Q: What does HSE give for a (100)-oriented surface of Cs2SnCl4Br2 (I4/mmm) (7.5 Å film)?
A: The electron affinity χ is 3.98 eV.

Q: What does GGA-PBEsol give for Ni6Zn2Ge (P-62m)?
A: The average volume per atom is 11.3 Å³/atom.

Q: What does GGA-PBEsol give for a Hg-on-Ga substitution in wurtzite GaAs (1 in 18)?
A: The theoretical largest energy gap near the Fermi level is 0.214 eV and the theoretical highest occupied to lowest unoccupied eigenvalue gap is 0.000 eV.
Experiment gives undoped GaAs (phase not stated) a band gap of 1.43 eV (E0 gap).

Q: What does r2SCAN+D3(BJ)-ATM give for a Br-on-O substitution (site 1 of 2) in orthorhombic perovskite ScAlO3 (1 in 24) (remark: doubtful: the cell, or its vacuum, may be too small for this result)?
A: The maximum atom-resolved spin moment is 0.321 μB.

Task: estimate the r²SCAN result for a (11-20)-oriented surface of CoCu2Al (R3m) (3.9 Å film) (remark: doubtful: it includes the strain energy of another functional's geometry).
Answer: specific surface energy 1.71 J/m²

Q: What does optB88-vdW give for La2Ir2Al3 (C2/m)?
A: The average volume per atom is 21.3 Å³/atom.

Q: What does HSE give for SrAu2SnS4 (I222)?
A: The theoretical VBM–CBM gap is 1.85 eV.

Q: What does SevenNet-0 (machine-learned potential) give for Zr8ZnCd3O2 (P1) (remark: doubtful: it relaxed to a cell whose proportions differ from the given one's by over 8%)?
A: The Voigt–Reuss–Hill shear modulus is 33.56 GPa, the E_Hill is 87.36 GPa, the highest phonon frequency at q = 0 for the cell used in the calculation is 398.6 1/cm, the ΔE_mix vs. C2/m Zr4Zn2O and C2/m Zr4Cd2O is 15.10 meV per atom, the Poisson's ratio (Hill) is 0.302 and the longitudinal wave velocity of the polycrystalline aggregate is 4.102 km s⁻¹.

Q: What does HSE give for a (100)-oriented surface of Sr3PdCu (P21/m) (14.1 Å film)?
A: The theoretical VBM–CBM gap is 0.00 eV.

Q: What does r2SCAN+rVV10 give for a (010)-oriented surface of La2NiAu2 (C2/m) (6.0 Å film)?
A: The electronic density of states near the Fermi level (within about 0.2 eV) is 0.757 states/eV per atom.

Task: estimate the MACE-MPA-0 (machine-learned potential) result for a neutral S vacancy in Cd2OS (Pnma) (32-atom cell, from the pure elements).
Answer: E_f 1.73 eV

Task: estimate the r²SCAN result for the (001) surface of Ta3Mo8 (C2/m) (11.9 Å film).
Answer: specific surface energy 3.44 J/m²

Q: What does r2SCAN+SOC give for the (100) surface of Nb2Si (I4/mcm) (6.1 Å film)?
A: The WF is 3.56 eV.

Q: What does r²SCAN give for a neutral Ge vacancy (site 8 of 11) in SnGe15 (Amm2) (32-atom cell, Sn-rich) (remark: doubtful)?
A: The E_f is 2.80 eV.

Task: estimate the optB88-vdW result for a (100) film of RhPt5 (about 10 Å thick).
Answer: electronic density of states near the Fermi level (within about 0.2 eV) 1.825 states/eV per atom

Q: What does r²SCAN give for La4Ni5PtMn2Si8 (I-42m)?
A: The electronic density of states near the Fermi level (within about 0.4 eV) is 0.472 states/eV per atom, the near-E_F spin polarization is 9.10 %, the maximum atom-resolved spin moment is 3.550 μB and the ΔE_mix vs. P-4m2 La2Ni3MnSi4 and P-4m2 La2Pt3MnSi4 is -11.23 meV per atom.